DFT results

Task: estimate the RPBE//r²SCAN+rVV10 result for the reaction BuSH → SH* + C4H9* (BuSH = butanethiol) on Ru(0001) slab carrying a complete H adlayer in the fcc hollows (1.01 nm² cell) (remark: not checked against measurements).
Answer: ΔE_rxn (separated reactants → adsorbed products, surface annealed) 1.50 eV

Task: estimate the optB88-vdW//r²SCAN+rVV10 result for the reaction MoCl5 → MoCl4* + Cl* at a full inhibitor layer of acetic acid (bound by AcOH → C2H3O2* + H*; 3.2 per nm²) on bare C54-TiSi2(001) (1.57 nm² cell) (remark: not checked against measurements; other bonds change too; the slab has a lower form).
Answer: reaction energy before product desorption, relative to the separated reactants -3.00 eV

Task: estimate the r²SCAN+rVV10//rev-vdW-DF2 result for the reaction Ir(EtCp)(CO)* → Ir(EtCp)* + CO* on Ir(111) (remark: this method puts whole depositions too far uphill).
Answer: ΔEr (each adsorbed species calculated separately) -0.31 eV

Q: What does rev-vdW-DF2 give for the reaction TiCpCl2* → TiCl2* + (Cp)* on N/Ti-terminated TiN(100) (remark: this method puts whole depositions too far uphill)?
A: The ΔEr (each adsorbed species calculated separately) is 1.06 eV.

Q: What does ωB97M-V//r²SCAN+rVV10 give for the reaction Ge-H* + SiH2Cl2 → Ge-Cl* + SiH3Cl on Si0.5Ge0.5(100)(2×1) at 1 ML H coverage (one H on each dimer atom) (1.22 nm² cell) (remark: not checked against measurements; one random arrangement of the alloy)?
A: The reaction energy before product desorption, relative to the separated reactants is -0.13 eV, the overall reaction energy, separated reactants to separated products is 0.19 eV and the desorption energy E_des of the gas-phase product is 0.31 eV.

Task: estimate the RPBE//rev-vdW-DF2 result for the conversion of adsorbed Cu(acac)2 and adsorbed O to adsorbed Cu(CH3C(O)CHC(CH2)O)(acac) and adsorbed OH on Cu(111) (acac: acetylacetonate) (remark: this method puts whole depositions too far uphill).
Answer: ΔEr (each adsorbed species calculated separately) 0.02 eV

Q: What does rev-vdW-DF2 give for AlI + H → Al + HI (all species adsorbed on Al-terminated Al3Ti(110)) (remark: this method puts whole depositions too far uphill)?
A: The ΔEr (each adsorbed species calculated separately) is 1.58 eV.

Q: What does optB88-vdW//rev-vdW-DF2 give for CH* + O* → OH* + C* on the Ni(111) surface (remark: not checked against measurements)?
A: The ΔEr (each adsorbed species calculated separately) is 0.67 eV.

Task: estimate the rev-vdW-DF2//r²SCAN+rVV10 result for the reaction O-H* + In(NMe2)3 → O-In(NMe2)2* + HNMe2 (first ligand exchange) on hydroxylated (110) face of rutile SnO2 with 4.7 terminal OH and 4.7 bridging OH per nm² (1.29 nm² cell) (remark: not checked against measurements; sensitive to the slab's thickness).
Answer: reaction energy ΔE, separated reactants → separated products -1.15 eV, reaction energy excluding product desorption (separated reactants to adsorbed products) -2.36 eV and desorption energy E_des (gaseous product) 1.21 eV

Task: estimate the optB88-vdW//r²SCAN+rVV10 result for the reaction Ru(EtCp)2 → C14H17Ru* + H* (by C-H scission; Ru(EtCp)2 = bis(ethylcyclopentadienyl)ruthenium) on bare Co(0001) (0.84 nm² cell) (remark: not checked against measurements).
Answer: reaction energy before product desorption, relative to the separated reactants -1.28 eV

Q: What does RPBE//rev-vdW-DF2 give for the elementary step CH3NH* → CH2NH* + H* at the Hf/N-terminated (100) surface of HfN (remark: not checked against measurements; the program warned about an electronic state)?
A: The ΔEr (each adsorbed species calculated separately) is 0.08 eV.

Q: What does optB88-vdW//rev-vdW-DF2 give for the elementary step CH3C(CH)CH3* → CH3C(CH)CH2* + H* on Si-terminated MoSi2(10-11) (hexagonal phase) (remark: not checked against measurements)?
A: The ΔEr (each adsorbed species calculated separately) is -0.34 eV.

Q: What does HSE06-D3(BJ)//r²SCAN+rVV10 give for the reaction O-H* + HfCp(NMe2)3 → O-Hf(C5H5)(NMe2)2* + HNMe2 (HfCp(NMe2)3 = (cyclopentadienyl)tris(dimethylamido)hafnium) at a full inhibitor layer of aniline (bound by aniline + OH* → C6H6N* + H2O; 4.2 per nm²) on amorphous HfO2 with 6.7 OH per 100 Å² of surface (1.19 nm² cell) (remark: not checked against measurements; a spectator ligand has slipped on or left its metal; a surface atom is drawn up, over an unknown barrier; one patch of a glass that a learned potential made)?
A: The reaction energy before product desorption, relative to the separated reactants is 1.01 eV.

Q: What does rev-vdW-DF2 give for the reaction cyclo[CH(SiCl)CHCHCHCH]* → (Cp)* + SiCl* on Si-terminated PtSi(011) (axes b < a < c) (remark: not checked against measurements)?
A: The ΔEr (each adsorbed species calculated separately) is 0.37 eV.

Task: estimate the RPBE//rev-vdW-DF2 result for SiBr2Cl2* → SiBrCl2* + Br* on Si-terminated TiSi(210) (b < c < a) (remark: not checked against measurements).
Answer: ΔEr (each adsorbed species calculated separately) -1.40 eV

Task: estimate the r²SCAN+rVV10 result for the reaction Si-CH3 + NH3 → Si-NH2 + CH4 of one molecule with one Si-CH3 bond in porous OSG (SiCOH) network of composition Si27C18O45H54 with three Si atoms for every two methyl groups (at one 1.84 Å bond picked as typical, with the attacked Si bonded to 3 O and 1 C, and the leaving C to 3 H and 1 Si at angles of 109°, 111° and 112° to the bond) (remark: this method missed its lab check on reaction energies; the glass is a bond-switching model).
Answer: E(reacted glass) + E(gas-phase by-product) − E(pristine glass) − E(gas-phase reactant) -0.67 eV